Calculated properties

an extra Ga atom in amorphous Pd80Si20, relaxed from the largest voids, mean over sites | PBEsol on r²SCAN geometries (remark: not checked against measurements; a learned potential made the glass; other atoms move most in some hops) | solution energy at the transition state of the lowest-barrier hop (bulk Ga reference): -0.19 eV
excess Nb atom in non-crystalline TiB$_2$, atom relaxed after insertion at the largest voids, unweighted mean over sites | PBEsol on r²SCAN geometries (remark: the same calculation in r2SCAN missed its lab check; a learned potential made the glass; the glass settled further at some sites; an estimate, as the glass settled further at some sites; single hops understate the barrier to diffusion) | solution energy at the transition state of the lowest-barrier hop (bulk Nb reference): 1.50 eV
an extra Na atom in amorphous TiN, relaxed from the largest voids, mean over sites | r²SCAN (remark: this method missed its lab check; a learned potential made the glass; the glass settled further at some sites; an estimate, as the glass settled further at some sites; single hops understate the barrier to diffusion) | solution energy at the transition state of the lowest-barrier hop (bulk Na reference): 2.95 eV
excess Ti atom in non-crystalline Ta$_4$N$_5$, atom relaxed after insertion at the largest voids, unweighted mean over sites | r²SCAN (remark: this method missed its lab check; a learned potential made the glass; some hops end in hardly any well; an estimate, as the glass settled further at some sites; single hops understate the barrier to diffusion) | solution energy at the transition state of the lowest-barrier hop (bulk Ti reference): 0.18 eV